monoclinic C12H10Hg (P2_1/c) by r2SCAN+rVV10 → distance to the next valence band 0.00 eV